First-principles data

According to PBEsol, orthorhombic Ru₂SrBaO₆ in Imm2 has a distance from oxygen to the furthest atom in its first coordination sphere of 1.994 Å.

At the PBEsol level, antiperovskite NiFe₃N (at 3 GPa) shows a calculated energy band gap of 0.0 eV.

According to PBE+D3(BJ), In4Se3S in R3m (-1.6% biaxial strain in the (0001) plane) has a relative change in the (0001) interplanar spacing of 1.398 %.

According to PBE+D3(BJ), Ca2Mg2OF6 in Pmmn (+2% biaxial strain in the (001) plane, other dimensions held) (remark: doubtful) has a direction-averaged hole mass m_h (harmonic mean) of 9.335 m_e.